Simulation summary

PbFCl-type lanthanum fluoride selenide / DFT (LDA) (remark: doubtful) / static permittivity: 17
trigonal Ga2Al2N3As (No. 156) / DFT (LDA) / density of states within about 0.2 eV of the Fermi level: 0.137 states/eV per atom
ScPdAs (F-43m) / vdW-DF-cx / elastic constant C44: 55.15 GPa / Poisson's ratio (Hill average): 0.341 / longitudinal speed of sound in a polycrystal: 4.948 km/s / transverse speed of sound in a polycrystal: 2.429 km/s / elastic Debye temperature: 305.1 K
Ta2CB (P-3m1) / hybrid DFT (HSE06) / energy of formation: -0.2 eV per atom